Simulation summary

[r2SCAN] Au [Fm-3m], free-standing 2.38 nm thick (111) film, 10 atomic layers, 300 K, current along [10-1] (remark: not checked against measurements): ballistic electrical conductance per unit transverse length = 27.8 G₀/nm, Sharvin conductance per unit cross section GSh/A = 0.903 ×10¹⁵ S/m², ballistic conductance per area normalized to the bulk value = 1.00, fraction of bulk conductivity at the same constant scattering time = 0.964